Computed values

With r2SCAN molecular dynamics, we obtain for one impact of a neutral 50 eV Kr atom on bare Si(100), with buckled dimers (p(2×2)) (incident along the normal, on a line that passes 1.79 Å from Si at the top and 0.84 Å from Si 1.4 Å below the top, slab at 0 K, depths below the host's highest atom, negative above it) (remark: one trajectory, not a mean) a substrate kinetic energy Ek at 38.1 fs of 6.65 eV, a substrate kinetic energy Ek at 39.6 fs of 8.47 eV, a substrate kinetic energy Ek at 116.7 fs of 16.30 eV, a substrate kinetic energy Ek at 314.7 fs of 11.72 eV, a substrate kinetic energy Ek at 524.7 fs of 8.34 eV and a substrate kinetic energy Ek at 704.7 fs of 9.61 eV.